First-principles data

Mo(110) (clean surface), C atom (bonded to 2 N, and to 3 Mo of the surface) of intact adsorbed 1,3-dimethylimidazol-2-ylidene, coverage 0.89 per nm²
functional: r2SCAN on r2SCAN+rVV10 geometries
Q_Bader of C (ground state): 0.13 e
net Bader charge of the core-ionized carbon atom, core-hole charge included: -0.51 e
Bader electrons gained by the adsorbate upon core-hole creation (overestimates the charge transfer): 0.89

rutile GeO2 [P42/mnm], Ru on Ge's site, in its lowest form at each charge
functional: HSE06
remark: the supercell may bias an open shell's anisotropy; not checked against measurements
lowest principal value of the defect elastic dipole, q = -1, Fermi energy at the valence-band maximum (expansion positive): 5.8 eV
middle principal elastic dipole moment at charge -1, Fermi level at VBM (sign convention: positive expands the crystal): 10.0 eV
highest elastic dipole principal value for the defect with charge -1, Fermi level at the top of the valence band (expansion positive): 14.9 eV

free-standing (010) slab of antipolar orthorhombic (Pbca) ZrO2 with 6 cation layers, indexed on a 10.1 × 5.3 × 5.1 Å cell, at -1.5% biaxial strain, bare
functional: one-shot HSE06 on r2SCAN+rVV10 orbitals and geometries
remark: not checked against measurements; the k-mesh can miss a band edge
bulk-referenced electron affinity (average of the two surfaces): 3.35 eV

gaseous PtCl2⁻, doublet, anion of: platinum dichloride
functional: ωB97X-D3(BJ)
net atomic charge of platinum in the Hirshfeld scheme: -0.13 e
Hirshfeld (stockholder) charge of each Cl atom: -0.44 e
Hirshfeld spin on Pt: 0.81
Hirshfeld N_α − N_β for each Cl atom: 0.10